Computed values

[BLYP] IrPdO4 (#65), +1.5% biaxial strain in the (001) plane: D(E) averaged from about 0.2 eV below to about 0.2 eV above E_F = 0.831 states/eV per atom, highest spin magnetic moment among all atomic sites = 0.005 μ_B
[r2SCAN+SOC] ordered Sb0.5As2.5Ga2 (#160): D(E) averaged from about 0.2 eV below to about 0.2 eV above E_F = 0.334 states/eV per atom
[DFT-HSE06] YAl2 (#191) (remark: doubtful): D(E) averaged from about 0.2 eV below to about 0.2 eV above E_F = 0.361 states/eV per atom
[SCAN] AgCu (#194): D(E) averaged from about 0.2 eV below to about 0.2 eV above E_F = 0.263 states/eV per atom, average Fermi velocity = 8.452 10⁵ m/s